We ran an independent-particle absorption spectrum (r2SCAN, shifted to HSE06's gap) on Mg₄FeH₆ (space group No. 65) (gap: HSE06, wavelength: 589, thickness: 500) (remark: on HSE06's gap) and found that its optical absorption coefficient α at 589 nm is 18.29 per μm, its photovoltaic efficiency limit for an absorber thickness of 500 nm is 26.7 %, its optical constant n at 589 nm is 3.40 and its birefringence (λ = 589 nm) is 0.860. When PbV3O6(PO4) (space group P1) (gap: HSE06, wavelength: 589, thickness: 500) is calculated with r2SCAN+U with independent particles and HSE06's gap, the optical absorption coefficient α at 589 nm is 0.00 per μm.